Q: What does DFT (r2SCAN) give for NiAuSe<sub>2</sub> [R-3m]?
A: The L* (CIELAB colour) is 69, the CIELAB a* is -5, the b* is 8 and the C* value in CIELAB color space is 9.

Q: What does r2SCAN+rVV10 give for RaSrPo<sub>2</sub> [R-3m]?
A: The E<sub>f</sub> is -1.75 eV per atom.